Simulation summary

In experiments on CrAs (MnP type), the ordered moment is 1.7 μB (for Cr, double-helix order). In experiments on CrAs (zincblende, F-43m), the saturation magnetisation is 0.704 T. Within r2SCAN+rVV10, CrAs (P63/mmc) is found to have a largest atomic moment of 2.80 μB, a magnetisation of 0.00 T, a size of the spin polarisation at Fermi level of 0.00 % and a lead of parallel spins over the best other order of -32.5 meV per magnetic atom.
Within r2SCAN+rVV10, ScGa$_{2}$CrSe$_{6}$ (P3m1) (remark: the magnetic order is undecided) is found to have a largest atomic moment of 2.97 μB, a magnetisation of 0.15 T and a lead of parallel spins over the best other order of 0.0 meV per magnetic atom.
Within DFT-r2SCAN, Co5Ge (R32) is found to have a largest atomic moment of 1.83 μB, a magnetisation of 1.45 T, a size of the spin polarisation at Fermi level of 69 % and a lead of parallel spins over the best other order of 73 meV per magnetic atom.
Li$_{2}$NiFe$_{2}$O$_{5}$ (C2/m) was studied in r2SCAN+U, where its largest atomic moment equals 3.85 μB, its magnetisation equals 0.12 T, its size of the spin polarisation at Fermi level equals 72 % and its lead of parallel spins over the best other order equals -66 meV per magnetic atom.